Computed values

Calculations on ScHfTaO6 (space group P-31c) with hybrid DFT (HSE06) yield a theoretical band gap Eg of 5.15 eV.
Calculations on tetragonal Zr₅W₄ (space group I4/mmm) with BEEF-vdW yield a theoretical band gap Eg of 0.00 eV.
Calculations on orthorhombic Hf₃SiO (space group Cmcm) (same cell size and shape as Ti₃SiO) with hybrid DFT (HSE06) yield a theoretical band gap Eg of 0.00 eV.
Calculations on OsO4 (space group I-42m) with HSE06+D3 yield a theoretical band gap Eg of 4.60 eV.